First-principles data

formula, case, theory, remark, result
unsupported (110) nanosheet comprising 8 cationic layers of m-Hf₀.₅Zr₀.₅O₂ (P21/c), "Hf and Zr planes interleaved one by one, top and bottom faces each gaining 3 O as peroxide per 38 Å² cell", r2SCAN+rVV10, not checked against measurements; the k-mesh can miss a band edge, "electron affinity (EA) from the bulk conduction band minimum, higher-vacuum-level face 4.10 eV; electron affinity from the bulk CBM at the surface with the lower vacuum level 3.60 eV"
free-standing (011) slab of nonpolar orthorhombic (Pbcn) ZrO₂ with 7 cation layers, "5.0 x 5.6 x 5.2 Å reference cell for hkl, uncovered surfaces", r2SCAN+rVV10, not checked against measurements; the Pbcn crystal isn't quite a minimum; it may have no barrier to the lower form; only metastable; the k-mesh can miss a band edge, mean electron affinity of the two faces 1.67 eV